With SevenNet-l3i5 (machine-learned potential), we obtain for HfNbN2 (space group P4/mmm) (remark: doubtful: the cell and its end members may not have kept one structure) a mixing energy relative to HfN and NbN in the Fm-3m structure of -31.40 meV per atom.
With LAK, we obtain for Hf3NbN4 (space group No. 221) (remark: doubtful: it includes the strain energy of another functional's geometry) a mixing energy relative to HfN and NbN in the Fm-3m structure of -18.11 meV per atom.